Crystal & Space group & System & Method & Remark & Ionization potential [eV] \\
\hline
monazite-type strontium chromate(VI) & - & (001) surface, 10.3 Å film & DFT-PBE & doubtful & 7.4 \\
chalcopyrite BeSiAs2 & I-42d & (110) surface, 15.1 Å film & WC & - & 5.2 \\
ordered Si$_{0.5}$Ge$_{0.5}$ & R$\bar{3}$m, No. 166 & (0001) surface, 19.4 Å film, hydrogen-capped & DFT-PBE & - & 4.6 \\
GaAlNP & P3m1 & (11-20) surface, 5.2 Å film & DFT-HSE06 & - & 5.8 \\
silver(I) perrhenate scheelite & - & (001) surface, 5.8 Å film & DFT-r2SCAN & - & 7.4 \\
zirconium nitride bromide & - & P replacing N in a sheet, 1 in 8 & DFT-r2SCAN & doubtful & 6.3 \\
ScGaMgO$_{4}$ & R3m, No. 160 & (11$\bar{2}$0) surface, 8.3 Å film & DFT-PBE & - & 5.8 \\
NaLaO2 & R-3m & (11-20) surface, 5.4 Å film & DFT-PBE & - & 3.4 \\
AgBP$_{2}$S$_{6}$ & C2, No. 5 & 2D form, 3 layers & PW91 & - & 5.7 \\
TiGeO$_{4}$ & Cmmm, No. 65 & (010) surface, 6.4 Å film & r2SCAN+rVV10 & - & 8.2 \\
Ge$_{2}$BiSbTe$_{5}$ & Cm, No. 8 & (010) surface, 9.2 Å film & DFT-HSE06 & doubtful: differences from other cells or methods may come from unequal k-meshes, smearings or other settings & 5.0 \\
ordered AlP$_{0.5}$Sb$_{0.5}$ & R3m, No. 160 & (11$\bar{2}$0) surface, 12.4 Å film & PBE0@PBE & - & 5.6 \\